Simulation summary

When a Ce atom occupying a Sr lattice site (Ce_{Sr}) in Aurivillius-phase SrBi2Ta2O9 (space group Cmc21) is calculated with DFT-HSE06 (remark: not checked against measurements), the free-to-bound emission linewidth at room temperature (electron capture in charge state +2) is 0.69 eV.
We ran DFT-HSE06 on a Nb atom occupying a Sb lattice site (Nb_{Sb}) in stibnite Sb2S3 (on the 4c site with 5 S neighbours at a mean 2.70 Å) and found that its PL band width W(300 K) for hole capture by the +1 state is 0.34 eV.
When a Ge atom occupying a Se lattice site (Ge_{Se}) in Zn4SeS3 (space group P-43m) (an ordered alloy) is calculated with DFT-HSE06, the PL band width W(300 K) for hole capture by the -1 state is 0.39 eV.
We ran DFT-HSE06 on a Cd atom occupying a Be lattice site (Cd_{Be}) in wurtzite BeO (remark: a charge may not be stable) and found that its PL band width W(300 K) for hole capture by the -1 state is 0.84 eV.
When Rh on Al's site in In3AlAs4 (space group P-43m) (an ordered alloy) is calculated with DFT-HSE06, the free-to-bound emission linewidth at room temperature (electron capture in charge state +1) is 0.21 eV.
When Pd at an interstitial site (Pd_{i}) in ferroelectric LiTaO3 (space group R3c) is calculated with DFT-HSE06 (remark: a lower state may be missing; a charge may not be stable; the guest may have taken a host atom's site; this method missed its lab check on levels), the free-to-bound emission linewidth at room temperature (electron capture in charge state +3) is 0.82 eV.
We ran DD-RSH-CAM on a Ru atom occupying a Ga lattice site (Ru_{Ga}) in Ga3AlP4 (space group P-43m) (an ordered alloy) and found that its free-to-bound emission linewidth at room temperature (electron capture in charge state +1) is 0.27 eV.
When interstitial Pd in Mg3CdTe4 (space group P-43m) (an ordered alloy) is calculated with DFT-HSE06 (remark: a lower state may be missing; this method missed its lab check on levels), the free-to-bound emission linewidth at room temperature (electron capture in charge state +1) is 0.29 eV.
We ran DFT-HSE06 on a Br atom occupying a F lattice site (Br_{F}) in alpha-AlF3 (space group R-3c) and found that its free-to-bound emission linewidth at room temperature (electron capture in charge state +1) is 0.85 eV.
When an Au atom occupying a B lattice site (Au_{B}) in Al7BN8 (space group Cm) (an ordered alloy) is calculated with DD-RSH-CAM, the free-to-bound emission linewidth at room temperature (electron capture in charge state -1) is 0.58 eV.
We ran DFT-HSE06 on a Co atom occupying a Sc lattice site (Co_{Sc}) in cubic Sc2O3 (space group Ia-3) (on the 8a site with 6 O neighbours at a mean 2.12 Å) (remark: this method missed its lab check on levels) and found that its free-to-bound emission linewidth at room temperature (electron capture in charge state 0) is 0.65 eV.
We ran DD-RSH-CAM on Br on As's site in cubic BAs (space group F-43m) and found that its PL band width W(300 K) for hole capture by the 0 state is 0.21 eV.
We ran DFT-HSE06 on a Ba atom occupying an Al lattice site (Ba_{Al}) in GaAl7N8 (space group Cm) (an ordered alloy, on the 2a site with 4 N neighbours at a mean 1.90 Å) (remark: a lower state may be missing; not checked against measurements) and found that its free-to-bound emission linewidth at room temperature (electron capture in charge state 0) is 0.58 eV.
We ran DD-RSH-CAM on a Pd atom occupying a Ge lattice site (Pd_{Ge}) in Ge4SeS3 (space group P-1) (an ordered alloy, on the 2i site with 2 S + 1 Se neighbours at a mean 2.48 Å) and found that its PL band width W(300 K) for hole capture by the -2 state is 0.40 eV.
When a Ba atom occupying a Mg lattice site (Ba_{Mg}) in tetragonal MgF2 is calculated with DD-RSH-CAM, the free-to-bound emission linewidth at room temperature (electron capture in charge state +1) is 1.22 eV.
We ran DD-RSH-CAM on a Fe atom occupying a Ti lattice site (Fe_{Ti}) in rutile (TiO2) (remark: this method missed its lab check on levels) and found that its PL band width W(300 K) for hole capture by the -2 state is 0.68 eV.
When a Sc atom occupying an Y lattice site (Sc_{Y}) in trigonal YOF is calculated with DFT-HSE06 (remark: a charge may not be stable; the carriers may be the host's own), the PL band width W(300 K) for hole capture by the -1 state is 0.72 eV.
We ran DD-RSH-CAM on a Ba atom occupying an Al lattice site (Ba_{Al}) in InAl7N8 (space group Cm) (an ordered alloy, on the 2a site with 4 N neighbours at a mean 1.91 Å) (remark: this method missed its lab check on levels) and found that its free-to-bound emission linewidth at room temperature (electron capture in charge state 0) is 0.57 eV.
We ran DD-RSH-CAM on Ag on Al's site in YAG (Y3Al5O12) (space group Ia-3d) (on the 16a site with 6 O neighbours at a mean 1.92 Å) and found that its PL band width W(300 K) for hole capture by the -2 state is 0.77 eV.
When a vanadium atom occupying a Ga lattice site in luzonite-type Ga3AlAs4 (an ordered alloy) is calculated with DD-RSH-CAM (remark: this method missed its lab check on levels), the PL band width W(300 K) for hole capture by the -1 state is 0.25 eV.
When a Nb atom occupying a Zn lattice site (Nb_{Zn}) in MgZn3Se4 (space group P-43m) (an ordered alloy) is calculated with DFT-HSE06, the free-to-bound emission linewidth at room temperature (electron capture in charge state +2) is 0.33 eV.
We ran DD-RSH-CAM on a Pt atom occupying a Zn lattice site (Pt_{Zn}) in MgZnO2 (space group Pmc21) (an ordered alloy) and found that its PL band width W(300 K) for hole capture by the 0 state is 0.76 eV.
When a Be atom occupying a C lattice site (Be_{C}) in Si2CN4 (space group Aea2) is calculated with DD-RSH-CAM, the free-to-bound emission linewidth at room temperature (electron capture in charge state 0) is 0.66 eV.
We ran DD-RSH-CAM on a vanadium atom occupying an In lattice site in InAl3P4 (space group P-43m) (an ordered alloy) (remark: this method missed its lab check on levels) and found that its PL band width W(300 K) for hole capture by the -1 state is 0.29 eV.